Computed values

compound & case & method & remark & log10 of the reactive sticking coefficient at 300 °C, neglecting site blocking by the layer \\
\hline
dissociation of adsorbed IrF$_{6}$ into adsorbed IrF$_{5}$ and F on O-precovered Ir(211) (7.3 O atoms per nm²) & periodic surface cell of 1.09 square nanometres & harmonic transition-state theory on r²SCAN+rVV10//rev-vdW-DF2 & the same calculation in rev-vdW-DF2 missed its lab check on clean surfaces' barriers; the layer rearranges into a higher form than its reference, and a lower one may exist; any barrier to entering the layer is left out; may be too fast, as any rise to the separated fragments isn't counted & 0.0 \\
reaction Ru(dmpd)2* → Ru(CH3C(CH)CHC(CH2)CH3)(dmpd)* + H* on Ru(10-15) precovered with 1.2 dmpd per nm² & 1.69 nm² cell, dmpd: 2,4-dimethylpentadienyl & harmonic transition-state theory on rev-vdW-DF2 & this method missed its lab check on clean surfaces' barriers; may be too fast, as any rise to the separated fragments isn't counted & 0.0 \\